DFT results

With HSE06 hybrid DFT, we obtain for C on N's site with added H near the interface of Al2O3 on GaN(0001) (at a depth of 4.1 Å in GaN, measured from interface 1 between its Ga face (0001) and Al₂O₃) (remark: one site in one model; not checked against measurements) a binding energy of H relative to an interstitial H 5.1 Å into the GaN, EF at the VBM of GaN (positive = bound) of 0.24 eV, a H trapping energy relative to the H interstitial 5.1 Å into GaN (positive = bound), EF at the gap center of GaN of 1.06 eV and a H trapping energy relative to the H interstitial 5.1 Å into GaN (positive = bound), EF = EC of GaN of 0.37 eV.